{"formula": "barium hafnium oxide (Ba2HfO4)", "sg": "I4/mmm", "case": "(001)-oriented surface, 20.0 Å film", "xc": "rVV10", "remark": "doubtful: it includes the strain energy of another functional's geometry", "specific surface energy [J/m2]": 0.7}
{"formula": "Nb-Fe-Pd compound Nb2FePd", "sg": "P4/mmm", "case": "(110)-oriented surface, 7.9 Å film", "xc": "r2SCAN meta-GGA", "specific surface energy [J/m2]": 2.2}